Formula & Space group & Case & Functional & Remark & Result \\
\hline
vacuum-separated Hf0.5Zr0.5O2 (001) slab containing 6 cation planes and constructed from the tetragonal structure (space group P42/nmc) & - & planes indexed in a 3.6 × 3.6 × 5.2 Å lattice, alternating hafnium and zirconium planes, NH replacing oxygen at 1 site(s) per 26 Å² on each face & HSE06 on r2SCAN+rVV10 geometries & not checked against measurements; sensitive to the arrangement of H; the k-mesh can miss a band edge & mean electron affinity χ of the two faces, referenced to the bulk conduction band minimum 2.00 eV \\
clean Mo(110) & - & reaction Mo(MeCp)(CO)2(NO) → O* + C8H7MoNO2* (Mo(MeCp)(CO)2(NO) = dicarbonyl(methylcyclopentadienyl)(nitrosyl)molybdenum), slab cell with a surface area of 1.12 nm² & rev-vdW-DF2//r2SCAN+rVV10 & r2SCAN+rVV10 missed its lab check on barriers; the adsorbed molecule has a nearly broken bond & activation energy from the adsorbed state 0.00 eV \\
gaseous GaFI & - & name: fluoroiodogallium & ωB97M-V//ωB97X-D3(BJ) & - & positive-ion energy change on relaxing from the neutral's geometry -1.01 eV; change in anion energy upon geometry optimization from the neutral structure -0.64 eV \\
cubic AsB & F-43m & O at an interstitial site, neutral charge state, defect density 1×10²⁰ cm⁻³ & PBEsol (partly with r2SCAN force constants) + T-matrix and Boltzmann transport & the same calculation in r2SCAN missed its lab check; from a small supercell, whose images affect the defect strongly; rough, as an atom is too loosely held to be harmonic & lattice thermal conductivity at 300 K with a boundary scattering length of 20 nm 19.8 W/m-K; lattice thermal conductivity at 300 K with a boundary scattering length of 100 nm 58.2 W/m-K; lattice thermal conductivity at 300 K with a boundary scattering length of 1000 nm 131 W/m-K \\